First-principles data

crystal & space group & system & functional & N(E) within ~0.4 eV of E$_{F}$ [states/eV per atom] \\
\hline
Pd$_{2}$Au & I4/mmm, #139 & Zr substitutional on Au, 1/9 substitution & DFT-LDA & 1.014 \\